Compound; Space group; System; Theory; Computed Eg [eV]
Hf2ZrS5Se; Cm; 2D sheet, thickness of 2 layers; HSE06@PBE; 1.72